First-principles data

| compound | symmetry | case | theory | remark | result |
|---|---|---|---|---|---|
| Mo3KSe3 | No. 176 | constrained to the KMo3S3 lattice | DFT (LDA) | - | nearest-neighbor distance averaged over all atoms 2.669 Å; Se-site bond length averaged over the 4 nearest neighbours 2.608 Å |
| CoPdSi4 | No. 123 | - | PET-OMAD-S (machine-learned potential) | - | cell volume per atom 14.0 Å³/atom |
| Sr2PtTeO6 | I4/m | - | DFT-PBEsol | doubtful: the gap is so narrow that the bands may be inverted | average electron effective mass 0.25 m_e |
| Ge2BiSb3Te8 | No. 160 | (0001) in-plane biaxial strain of +0.5% | PET-MAD-S 1.6 (machine-learned potential) | - | cell volume per atom 30.4 Å³/atom |